| Crystal | Space group | Functional | Bulk/shear modulus ratio | Compressional wave velocity [km/s] | Transverse sound velocity [km/s] | Mean sound speed [km/s] | Debye temperature (Θ$_D$) [K] | κ$_L$,min [W m⁻¹ K⁻¹] |
|---|---|---|---|---|---|---|---|---|
| CaSb$_2$O$_4$ | P4$_2$/mbc | r2SCAN meta-GGA | 2.74 | 3.68 | 1.82 | 2.04 | 229 | 0.58 |
| Ca$_3$Mn$_2$Si$_4$O$_{14}$ | C2/c | r2SCAN+U | 2.55 | 6.58 | 3.34 | 3.75 | 489 | 1.4 |